First-principles data

Q: What does HSE06 give for Al on N's site in a stack of amorphous HfO2 between TiN(001) electrodes (2.6 Å from the electrode's outer plane at interface 1, at a site bonded to 5 Ti, 8.6×10¹³ per cm²) (remark: one site in one model; the defect moves or rebonds away from this site; includes a wider rearrangement of the stack; a hybrid's energy for a metal is a doubtful reference; not checked against measurements)?
A: The formation energy at the electrode's Fermi level (against fcc Al and N2 molecules) is 3.14 eV.